## alpha-quartz SiO2 (P3221), B substituting for Si, 1 in 9
PBE+D3(BJ) results
total magnetic moment per cell: 0.998 μB
max. atomic spin moment m$_s$: 0.197 μB